r2SCAN run on TiSi2 (space group Fddd), Co migration by the vacancy mechanism, on Ti's site, paired with a vacancy of Ti, axes a < b < c, rich limits set by the pure elements or spontaneous vacancies, ignoring other compounds (remark: this method missed its lab check; a structure wasn't relaxed in its final electronic state; an upper bound; diffusion in real samples may be far faster) finished: Ea for diffusion, equilibrium cv, Ti-rich = 7.91 eV, Ea for diffusion, equilibrium cv, Si-rich = 6.32 eV
r2SCAN run on cubic CoSi2 (space group Fm-3m), Mg diffusion by exchange with a vacancy, on Si's site, paired with a vacancy of Si, rich limits set by the pure elements or spontaneous vacancies, ignoring other compounds (remark: this method missed its lab check; an upper bound; diffusion in real samples may be far faster) finished: Ea for diffusion, equilibrium cv, Co-rich = 3.33 eV, Ea for diffusion, equilibrium cv, Si-rich = 3.94 eV
PBEsol on r2SCAN geometries run on cubic Rh (space group Fm-3m), Co diffusion by exchange with a vacancy, on Rh's site, paired with a vacancy of Rh (remark: the same calculation in r2SCAN missed its lab check on differences between solutes) finished: Q with thermal equilibrium vacancies = 3.92 eV, extrinsic diffusion activation energy (fixed vacancy concentration) = 1.75 eV
RPBE on r2SCAN geometries run on cubic Al3Sc (space group Pm-3m), Pd diffusion by exchange with a vacancy, on Al's site, paired with a vacancy of Al, rich limits set by the pure elements or spontaneous vacancies, ignoring other compounds (remark: the same calculation in r2SCAN missed its lab check; diffusion in real samples may be far faster) finished: Ea for diffusion, equilibrium cv, Al-rich = 2.60 eV, Ea for diffusion, equilibrium cv, Sc-rich = 2.01 eV
PBEsol on r2SCAN geometries run on MoSi2 (space group I4/mmm), Ag migration by the vacancy mechanism, on Mo's site, paired with a vacancy of Mo, rich limits set by the pure elements or spontaneous vacancies, ignoring other compounds (remark: the same calculation in r2SCAN missed its lab check; may not be converged with the cell's size; an upper bound; diffusion in real samples may be far faster) finished: Ea for diffusion, equilibrium cv, Mo-rich = 9.90 eV, Ea for diffusion, equilibrium cv, Si-rich = 8.09 eV
PBEsol on r2SCAN geometries run on tetragonal Mo2N (space group I41/amd), Al diffusion by exchange with a vacancy, on Mo's site, paired with a vacancy of Mo, rich limits set by the pure elements or spontaneous vacancies, ignoring other compounds (remark: the same calculation in r2SCAN missed its lab check; the host's order may not be its lowest; the perfect host can distort, which makes this less sure; may not be converged with the cell's size; diffusion in real samples may be far faster) finished: Ea for diffusion, equilibrium cv, Mo-rich = 3.20 eV, Ea for diffusion, equilibrium cv, N-rich = 2.90 eV
r2SCAN run on TiAl3 (space group I4/mmm), Li migration by the vacancy mechanism, on Al's site, paired with a vacancy of Al, rich limits set by the pure elements or spontaneous vacancies, ignoring other compounds (remark: this method missed its lab check; an upper bound; diffusion in real samples may be far faster) finished: Ea for diffusion, equilibrium cv, Ti-rich = 2.98 eV, Ea for diffusion, equilibrium cv, Al-rich = 3.56 eV
r2SCAN run on orthorhombic MoN (space group Pnma), Co diffusion by exchange with a vacancy, on Mo's site, paired with a vacancy of Mo, axes b < c < a, rich limits set by the pure elements or spontaneous vacancies, ignoring other compounds (remark: this method missed its lab check; the perfect host can distort, which makes this less sure; diffusion in real samples may be far faster) finished: Ea for diffusion, equilibrium cv, Mo-rich = 3.29 eV, Ea for diffusion, equilibrium cv, N-rich = 2.27 eV
optB86b-vdW on r2SCAN geometries run on trigonal Ta2N (space group P-31m), Sn diffusion by exchange with a vacancy, on Ta's site, paired with a vacancy of Ta, rich limits set by the pure elements or spontaneous vacancies, ignoring other compounds (remark: the same calculation in r2SCAN missed its lab check; diffusion in real samples may be far faster) finished: Ea for diffusion, equilibrium cv, Ta-rich = 5.93 eV, Ea for diffusion, equilibrium cv, N-rich = 4.39 eV
PBEsol on r2SCAN geometries run on WSi2 (space group I4/mmm), Au migration by the vacancy mechanism, on W's site, paired with a vacancy of W, rich limits set by the pure elements or spontaneous vacancies, ignoring other compounds (remark: the same calculation in r2SCAN missed its lab check; may not be converged with the cell's size; an upper bound; diffusion in real samples may be far faster) finished: Ea for diffusion, equilibrium cv, W-rich = 9.50 eV, Ea for diffusion, equilibrium cv, Si-rich = 8.16 eV
optB86b-vdW on r2SCAN geometries run on NiSi (space group Pnma), Y migration by the vacancy mechanism, on Ni's site, paired with a vacancy of Ni, axes b < a < c, rich limits set by the pure elements or spontaneous vacancies, ignoring other compounds (remark: the same calculation in r2SCAN missed its lab check; diffusion in real samples may be far faster) finished: Ea for diffusion, equilibrium cv, Ni-rich = 2.51 eV, Ea for diffusion, equilibrium cv, Si-rich = 1.53 eV
PBEsol on r2SCAN geometries run on cubic TaC (space group Fm-3m), Si diffusion by exchange with a vacancy, on C's site, paired with a vacancy of C, rich limits set by the pure elements or spontaneous vacancies, ignoring other compounds (remark: the same calculation in r2SCAN missed its lab check; diffusion in real samples may be far faster) finished: Ea for diffusion, equilibrium cv, Ta-rich = 3.07 eV, Ea for diffusion, equilibrium cv, C-rich = 3.50 eV
optB86b-vdW on r2SCAN geometries run on NiAl (space group Pm-3m), Fe migration by the vacancy mechanism, on Al's site, paired with a vacancy of Al, rich limits set by the pure elements or spontaneous vacancies, ignoring other compounds (remark: the same calculation in r2SCAN missed its lab check; diffusion in real samples may be far faster) finished: Ea for diffusion, equilibrium cv, Ni-rich = 3.00 eV, Ea for diffusion, equilibrium cv, Al-rich = 4.06 eV
RPBE on r2SCAN geometries run on hexagonal Ru (space group P63/mmc), Ag diffusion by exchange with a vacancy, on Ru's site, paired with a vacancy of Ru (remark: the same calculation in r2SCAN missed its lab check on differences between solutes) finished: Q with thermal equilibrium vacancies = 4.36 eV, extrinsic diffusion activation energy (fixed vacancy concentration) = 1.72 eV
optB86b-vdW on r2SCAN geometries run on hexagonal Ti5Si3 (space group P63/mcm), Al diffusion by exchange with a vacancy, on Ti's site, paired with a vacancy of Ti, rich limits set by the pure elements or spontaneous vacancies, ignoring other compounds (remark: the same calculation in r2SCAN missed its lab check; diffusion in real samples may be far faster) finished: Ea for diffusion, equilibrium cv, Ti-rich = 5.13 eV, Ea for diffusion, equilibrium cv, Si-rich = 3.89 eV
PBEsol on r2SCAN geometries run on hexagonal TaSi2 (space group P6222), W diffusion by exchange with a vacancy, on Ta's site, paired with a vacancy of Ta, rich limits set by the pure elements or spontaneous vacancies, ignoring other compounds (remark: the same calculation in r2SCAN missed its lab check; a lower path may be missing; diffusion in real samples may be far faster) finished: Ea for diffusion, equilibrium cv, Ta-rich = 8.89 eV, Ea for diffusion, equilibrium cv, Si-rich = 7.14 eV
RPBE on r2SCAN geometries run on HfN (space group Fm-3m), Pt migration by the vacancy mechanism, on N's site, paired with a vacancy of N, rich limits set by the pure elements or spontaneous vacancies, ignoring other compounds (remark: the same calculation in r2SCAN missed its lab check; diffusion in real samples may be far faster) finished: Ea for diffusion, equilibrium cv, Hf-rich = 3.05 eV, Ea for diffusion, equilibrium cv, N-rich = 3.82 eV
optB86b-vdW on r2SCAN geometries run on hexagonal MoP (space group P-6m2), Cu diffusion by exchange with a vacancy, on Mo's site, paired with a vacancy of Mo, rich limits set by the pure elements or spontaneous vacancies, ignoring other compounds (remark: the same calculation in r2SCAN missed its lab check; a structure wasn't relaxed in its final electronic state; a saddle isn't fully relaxed; diffusion in real samples may be far faster) finished: Ea for diffusion, equilibrium cv, Mo-rich = 5.84 eV, Ea for diffusion, equilibrium cv, P-rich = 4.47 eV
r2SCAN run on cubic Mo (space group Im-3m), Li diffusion by exchange with a vacancy, on Mo's site, paired with a vacancy of Mo (remark: this method missed its lab check on differences between solutes) finished: Q with thermal equilibrium vacancies = 4.42 eV, extrinsic diffusion activation energy (fixed vacancy concentration) = 1.31 eV
RPBE on r2SCAN geometries run on trigonal V2N (space group P-31m), W diffusion by exchange with a vacancy, on V's site, paired with a vacancy of V, rich limits set by the pure elements or spontaneous vacancies, ignoring other compounds (remark: the same calculation in r2SCAN missed its lab check; a lower path may be missing; diffusion in real samples may be far faster) finished: Ea for diffusion, equilibrium cv, V-rich = 5.55 eV, Ea for diffusion, equilibrium cv, N-rich = 4.28 eV
optB86b-vdW on r2SCAN geometries run on hexagonal Re (space group P63/mmc), Si diffusion by exchange with a vacancy, on Re's site, paired with a vacancy of Re (remark: the same calculation in r2SCAN missed its lab check on differences between solutes) finished: Q with thermal equilibrium vacancies = 4.53 eV, extrinsic diffusion activation energy (fixed vacancy concentration) = 1.20 eV
optB86b-vdW on r2SCAN geometries run on hexagonal TaN (space group P-6m2), Ta vacancy diffusion, self-diffusion, rich limits set by the pure elements or spontaneous vacancies, ignoring other compounds (remark: the same calculation in r2SCAN missed its lab check; diffusion in real samples may be far faster) finished: Ea for diffusion, equilibrium cv, Ta-rich = 7.47 eV, Ea for diffusion, equilibrium cv, N-rich = 4.80 eV
PBEsol on r2SCAN geometries run on hexagonal ZrB2 (space group P6/mmm), W diffusion by exchange with a vacancy, on Zr's site, paired with a vacancy of Zr, rich limits set by the pure elements or spontaneous vacancies, ignoring other compounds (remark: the same calculation in r2SCAN missed its lab check; may not be converged with the cell's size; diffusion in real samples may be far faster) finished: Ea for diffusion, equilibrium cv, Zr-rich = 12.08 eV, Ea for diffusion, equilibrium cv, B-rich = 8.84 eV
RPBE on r2SCAN geometries run on tetragonal CuAl2 (space group I4/mcm), Zr diffusion by exchange with a vacancy, on Al's site, paired with a vacancy of Al, rich limits set by the pure elements or spontaneous vacancies, ignoring other compounds (remark: the same calculation in r2SCAN missed its lab check; an upper bound; diffusion in real samples may be far faster) finished: Ea for diffusion, equilibrium cv, Cu-rich = 1.77 eV, Ea for diffusion, equilibrium cv, Al-rich = 2.00 eV
r2SCAN run on cubic ZrN (space group Fm-3m), Al diffusion by exchange with a vacancy, on Zr's site, paired with a vacancy of Zr, rich limits set by the pure elements or spontaneous vacancies, ignoring other compounds (remark: this method missed its lab check; diffusion in real samples may be far faster) finished: Ea for diffusion, equilibrium cv, Zr-rich = 5.93 eV, Ea for diffusion, equilibrium cv, N-rich = 3.72 eV
RPBE on r2SCAN geometries run on trigonal Ta2C (space group P-3m1), Ag diffusion by exchange with a vacancy, on Ta's site, paired with a vacancy of Ta, rich limits set by the pure elements or spontaneous vacancies, ignoring other compounds (remark: the same calculation in r2SCAN missed its lab check; diffusion in real samples may be far faster) finished: Ea for diffusion, equilibrium cv, Ta-rich = 7.45 eV, Ea for diffusion, equilibrium cv, C-rich = 6.46 eV
RPBE on r2SCAN geometries run on hexagonal HfB2 (space group P6/mmm), Hf vacancy diffusion, self-diffusion, rich limits set by the pure elements or spontaneous vacancies, ignoring other compounds (remark: the same calculation in r2SCAN missed its lab check; may not be converged with the cell's size; diffusion in real samples may be far faster) finished: Ea for diffusion, equilibrium cv, Hf-rich = 10.70 eV, Ea for diffusion, equilibrium cv, B-rich = 7.77 eV
r2SCAN run on hexagonal Zr (space group P63/mmc), Ni diffusion by exchange with a vacancy, on Zr's site, paired with a vacancy of Zr (remark: this method missed its lab check on differences between solutes) finished: Q with thermal equilibrium vacancies = 2.88 eV, extrinsic diffusion activation energy (fixed vacancy concentration) = 0.59 eV
r2SCAN run on hexagonal WC (space group P-6m2), Ni diffusion by exchange with a vacancy, on C's site, paired with a vacancy of C, rich limits set by the pure elements or spontaneous vacancies, ignoring other compounds (remark: this method missed its lab check; diffusion in real samples may be far faster) finished: Ea for diffusion, equilibrium cv, W-rich = 4.62 eV, Ea for diffusion, equilibrium cv, C-rich = 5.08 eV
r2SCAN run on TiAlN2 (space group I41/amd), Cu migration by the vacancy mechanism, an ordered alloy, on N's site, paired with a vacancy of N (remark: this method missed its lab check; diffusion in real samples may be far faster) finished: activation energy for diffusion including the vacancy formation energy relative to N2 = 6.83 eV
PBEsol on r2SCAN geometries run on cubic TiN (space group Fm-3m), Co diffusion by exchange with a vacancy, on Ti's site, paired with a vacancy of Ti, rich limits set by the pure elements or spontaneous vacancies, ignoring other compounds (remark: the same calculation in r2SCAN missed its lab check; diffusion in real samples may be far faster) finished: Ea for diffusion, equilibrium cv, Ti-rich = 5.61 eV, Ea for diffusion, equilibrium cv, N-rich = 3.07 eV
r2SCAN run on Ti2N (space group P42/mnm), Ge migration by the vacancy mechanism, on Ti's site, paired with a vacancy of Ti, rich limits set by the pure elements or spontaneous vacancies, ignoring other compounds (remark: this method missed its lab check; diffusion in real samples may be far faster) finished: Ea for diffusion, equilibrium cv, Ti-rich = 5.28 eV, Ea for diffusion, equilibrium cv, N-rich = 3.07 eV